Sr3ZrTi2O9 in P4/mmm, No. 123, (001) biaxial strain, ε = -3% by PET-OMAD-S (machine-learned potential) -> strain energy 29.07 meV per atom, half-trace of the in-plane stress tensor (compression negative) -13.11 GPa
ordered Hf0.25Zr0.75O2 in P4/mmm, No. 123, under an applied pressure of 7.5 GPa by GGA-PBEsol -> (V − V_0)/V_0 -2.696 %
Ge2SiN4 in P2_1/m, No. 11, (001) biaxial strain, ε = +1.6% by DFT-LDA -> m_e* 0.35 m0
WHfSi2O8 in Pm, No. 6 by CHGNet 0.3.0 (machine-learned potential) (remark: without LO-TO splitting) -> top zone-centre optical mode 880 cm-1